Calculated properties

Crystal & Space group & Case & Functional & Specific surface energy [J/m²] \\
\hline
Sc2Zr7N10 & P63/mmc & (0001) slab & DFT-r2SCAN & 0.33 \\
CsRbGdLuO4 & P2/m & (110) slab & r2SCAN+rVV10 & 0.82 \\
Ca7Mg16GeF48 & C2 & (010) surface & DFT-r2SCAN & 0.68 \\
Cs4BaCaH8 & P4/nmm & (001) surface & DFT-r2SCAN & 0.09 \\
Sr5Ir4As4Br2F4 & I4mm & (001) slab & r2SCAN+rVV10 & 0.27 \\
NdAl3C3 & P63/mmc & (20-21) slab & DFT-r2SCAN & 1.64 \\
Mg9W12(OH)2S24I4Cl12 & P3 & (0001) slab, same facet, different termination & DFT-r2SCAN & 0.01 \\
Hf4Tl3C2 & P-6m2 & (0001) slab & DFT-r2SCAN & 0.70 \\
La5Sn3Se & P63/mcm & (11-22) surface & r2SCAN+rVV10 & 0.97 \\
Ca2MgCdAs2Te & R3m & (11-20) slab & r2SCAN+rVV10 & 0.90 \\
Na3PtAg2Sn3 & P-62m & (11-20) surface & DFT-r2SCAN & 0.61 \\
Co2VAl & Fm-3m & (331) surface & DFT-r2SCAN & 2.98 \\